| Compound | Space group | Method | Result |
|---|---|---|---|
| IrPTe | P2_13, No. 198 | DFT-HSE06 | computed Eg 1.55 eV |
| InAu4Ag4 | I4/mmm, No. 139 | DFT-r2SCAN | unscreened Drude plasma energy 7.53 eV; lowest principal unscreened plasma frequency 7.44 eV; −Re(ε)/Im(ε) at a wavelength of 633 nm 3.2; solar energy absorption of an opaque layer 18 %; T_lum (film thickness 10 nm) 46 %; spectral width of the indefinite-permittivity range 0.00 eV |
| BaGa2Ge2O8 | P21/c | r2SCAN + spin-orbit coupling | spin splitting ΔEVB 0.00 meV; VB spin-splitting coefficient α 0.00 eV Å; spin-splitting energy ΔE (CB) 0.00 meV; CB spin-splitting coefficient α 0.00 eV Å |
| Cu2Ba2P2Te2O13 | C2/c, No. 15 | r2SCAN+U | distance between the nearest phosphorus and oxygen atoms 1.52 Å; distance between the nearest tellurium and oxygen atoms 1.86 Å; distance between the nearest copper and oxygen atoms 1.92 Å; distance between the nearest barium and oxygen atoms 2.70 Å |